Compound; Space group; Method; Result
lanthanum yttrium sulfide (La3Y5S8); R-3m; r2SCAN; "nearest neighbours (Y–S) 2.75 Å; nearest neighbours (La–S) 2.91 Å"
potassium copper telluride (K2CuTe2); C2/m; r²SCAN+rVV10; "nearest neighbours (Cu–Te) 2.45 Å; nearest neighbours (K–Cu) 3.54 Å; nearest neighbours (K–Te) 3.54 Å"
CaMg9Au3 intermetallic; C2/m; r2SCAN; "nearest neighbours (Mg–Au) 2.80 Å; nearest neighbours (Ca–Mg) 3.38 Å"
PbCuNiF6; C2/c; r²SCAN+U; "nearest neighbours (Cu–F) 1.91 Å; nearest neighbours (Ni–F) 1.99 Å; nearest neighbours (Pb–F) 2.45 Å"
cesium potassium lead selenide (CsKPbSe2); C2/m; r²SCAN+rVV10; "nearest neighbours (Pb–Se) 2.69 Å; nearest neighbours (K–Se) 3.13 Å; nearest neighbours (Cs–Se) 3.56 Å"
HfTi2NiPd3As4; Pm; r2SCAN; "nearest neighbours (Ni–As) 2.34 Å; nearest neighbours (Pd–As) 2.46 Å; nearest neighbours (Ti–As) 2.49 Å; nearest neighbours (Hf–As) 2.70 Å"
La2Cu7Zn3 intermetallic; P2/m; r2SCAN; "nearest neighbours (Cu–Cu) 2.52 Å; nearest neighbours (Cu–Zn) 2.55 Å; nearest neighbours (La–Cu) 2.97 Å"
BaZnCl4; Pnna; r²SCAN+rVV10; "nearest neighbours (Zn–Cl) 2.26 Å; nearest neighbours (Ba–Cl) 3.14 Å"